Calculated properties

1. WRu3 (space group I4/mmm), (100) surface, 9.5 Å film: r2SCAN+SOC specific surface energy 3.29 J/m²
2. D4-ordered silver antimony ditelluride(110) surface, 9.0 Å thick layer: HSE06 hybrid DFT (remark: doubtful: it includes the strain energy of another functional's geometry) specific surface energy 0.16 J/m²